Calculated properties

Q: What does PBEsol on HSE06 geometries give for the model's only Zr atom bonded to eight O in the amorphous ZrO2 in a stack of ZrO2/SiO2 on Si(001) (remark: atoms' shifts narrowly missed their lab check; one small model of the interface)?
A: The initial-state Zr 3d BE shift vs. the mean BE inside a-ZrO$_2$ is 0.32 eV.